First-principles data

At the r2SCAN level, ScCm2TaO7 in Imma, no. 74 shows a volume of 13.3 Å^3/atom.
At the r²SCAN+rVV10 level, La4CSe2S in P2/m, no. 10 shows a volume of 25.7 Å^3/atom.
According to r2SCAN, CuVTi in P4/nmm, no. 129 has an absolute value of the nuclear quadrupole coupling constant of vanadium of 2.41 MHz, a highest NQR transition frequency for V of 0.513 MHz, a main component Vzz of the EFG tensor at Cu of -0.82 ×10²¹ V/m², a η of the EFG at Cu of 0.34, an absolute value of the nuclear quadrupole coupling constant of copper of 4.37 MHz and a highest NQR transition frequency for Cu of 2.23 MHz.
At the HSE06 level, RbP in Pnma, no. 62 shows a calculated band gap of 0.00 eV.
At the r²SCAN+rVV10 level, C15H10BrClO3 in P-1 shows a 2p-projected electron count per C site in the occupied bands of 2.7, a normalized first moment of the occupied C 2p projected density of states about the VBM of -4.64 eV, a 1s-projected electron count per H site in the occupied bands of 0.7, a normalized first moment of the occupied H 1s projected density of states about the VBM of -5.42 eV, a 2p-projected electron count per O site in the occupied bands of 4.5 and a normalized first moment of the occupied O 2p projected density of states about the VBM of -3.38 eV.
At the r2SCAN level, PtIrMgB in Amm2, no. 38 shows a formation energy of -0.54 eV atom⁻¹.
At the r2SCAN level, WCaSr2O6 in Fm-3m, no. 225 shows a bandgap pressure coefficient αP of 12.8 meV/GPa, a calculated band-gap deformation potential dE_g/d ln V of -1.66 eV, a calculated volume deformation potential of the minimum direct band gap of -1.78 eV and a B of 130 GPa.
According to r²SCAN shifted to the HSE06 gap, W3HfCs2O12 in C2, no. 5 has a refractive index along the b axis at 589 nm of 2.04, a refractive index na at 589 nm of 2.10 and a refractive index at 589 nm normal to the ab plane of 2.15.
According to r2SCAN, TaTiSi2As2 in P4mm, no. 99 has a main component Vzz of the EFG tensor at Ti of -1.46 ×10²¹ V/m², a η of the EFG at Ti of 0.00, an absolute value of the nuclear quadrupole coupling constant of titanium of 8.74 MHz, a highest NQR transition frequency for Ti of 1.87 MHz, a main component Vzz of the EFG tensor at Ta of -10.4 ×10²¹ V/m² and a η of the EFG at Ta of 0.00.
According to r2SCAN, beta-Hf2O9P2 has a main component Vzz of the EFG tensor at Hf of -29.3 ×10²¹ V/m², a η of the EFG at Hf of 0.08, an absolute value of the nuclear quadrupole coupling constant of hafnium of 2388 MHz, a highest NQR transition frequency for Hf of 511 MHz, a main component Vzz of the EFG tensor at P of 2.69 ×10²¹ V/m² and a η of the EFG at P of 0.82.
At the r²SCAN shifted to the HSE06 gap level, AlMg2CuSe4 in I-42m, no. 121 shows a static refractive index n(0) of 2.26, a high-frequency relative permittivity of 5.11, an index of refraction at 589 nm of 2.38, an optical birefringence (λ → ∞) of 0.042, a birefringence at a wavelength of 589 nm of 0.056 and an absorption threshold for vertical transitions at α = 1 μm⁻¹ of 2.85 eV.
At the r²SCAN+U+rVV10 level, MgMnBr6 in P-31m shows an electron effective mass mn* (density of states) of 4.3 m_e, a conduction band effective density of states Nc at 300 K of 2.2e+20 per cm³, an energy separation to the next conduction band of the same spin of 0.00 eV, an absolute energy difference between the majority- and minority-spin conduction band edges of 2.14 eV, an effective hole mass of 1.9 m_e and a hole density-of-states effective mass of 2.1 m_e.
At the r2SCAN level, Sn6CaBa2 in P-3m1, no. 164 shows a worst-axis ρ0λ of 64.0 ×10⁻¹⁶ Ω m².
According to r2SCAN, Al2AuMo in P4/mmm, no. 123 has a mean Bader basin volume V_Bader of Mo of 21.2 Å^3, a mean Bader basin volume V_Bader of Au of 24.3 Å^3 and a mean Bader basin volume V_Bader of Al of 7.7 Å^3.
According to r2SCAN, Ti6IrIn in Pm-3 has a D(EF) of 1.16 per eV per atom.
According to r2SCAN, Al11PtLa in C2/m, no. 12 has a spectral width of the indefinite-permittivity range of 0.00 eV and an average interband ε₂ between 800 and 2500 nm of 85.
At the GW (G₀W₀@r²SCAN) level, kyanite (Al2SiO5) in P-1 shows a calculated smallest direct gap of 9.46 eV, a Z_VBM of 0.82 and a renormalisation factor Z at the conduction-band minimum of 0.86. As measured, it has a band gap of 9.4 eV (kyanite, 300 K, normal-incidence specular reflectance).
At the r2SCAN level, IrNb4Ta5 in P4/mmm, no. 123 shows an average net Bader charge per Ta atom of 0.22 e, an average net Bader charge per Nb atom of 0.13 e and an average net Bader charge per Ir atom of -1.64 e.
According to r2SCAN, Ga2PdRu in P4/mmm, no. 123 has a formation energy of -0.51 eV atom⁻¹.
At the HSE06 level, GaNiAtO6 in P-31c, no. 163 shows a maximum absolute site-projected moment within Ni spheres of 1.75 μ_B.
According to r2SCAN, RuYSr2O6 in Fm-3m, no. 225 has a first-neighbor distance r(Ru–O) of 1.93 Å, a first-neighbor distance r(Y–O) of 2.18 Å and a first-neighbor distance r(Sr–O) of 2.91 Å.
According to r²SCAN+rVV10, Pb2PtCl6 in P21/c has a volume of 25.2 Å^3/atom.
According to r²SCAN+U, Co2Tl2KF7 in C2, no. 5 has a mean local plus induced spin moment per Co atom of 3 μ_B.
According to HSE06, C10H9N3OS in P-1, no. 2 has a calculated smallest direct gap of 3.69 eV and a calculated SOC-corrected band gap of 3.68 eV.
At the r²SCAN+rVV10 level, C10H16CdN6NiO2 in C2/c, no. 15 shows a main component Vzz of the EFG tensor at Cd of -4.48 ×10²¹ V/m², a η of the EFG at Cd of 0.24, a main component Vzz of the EFG tensor at Ni of -3.98 ×10²¹ V/m², a η of the EFG at Ni of 0.02, an absolute value of the nuclear quadrupole coupling constant of nickel of 15.6 MHz and a highest NQR transition frequency for Ni of 7.79 MHz.
At the r²SCAN+rVV10 level, KCdPu2Br8 in P2/m shows a formation energy of -1.67 eV atom⁻¹.
At the HSE06 level, Tl2SbCl5 in C2, no. 5 shows a calculated band gap of 3.02 eV.
According to r2SCAN, Ir6NbMg5 in Immm, no. 71 has a D(EF) of 0.34 per eV per atom.
At the r2SCAN level, In3Pt2Ba2 in C2/m, no. 12 shows a DOS at EF with SOC of 0.54 per eV per atom.
According to r²SCAN+rVV10, Ba6BiSb2As in P21/c has a 4p-projected electron count per As site in the occupied bands of 5.0 and a normalized first moment of the occupied As 4p projected density of states about the VBM of -0.87 eV.
According to r2SCAN, Ba2Sr6IrPt in Fm-3m has a mean Bader basin volume V_Bader of Ba of 52.0 Å^3, a mean Bader basin volume V_Bader of Sr of 31.1 Å^3, a mean Bader basin volume V_Bader of Ir of 61.5 Å^3 and a mean Bader basin volume V_Bader of Pt of 57.6 Å^3.
According to r2SCAN, Ba3LaSn2O9 in P-3m1 has a μ0M of 0.049 T and a spin polarisation at the Fermi level of -95 %.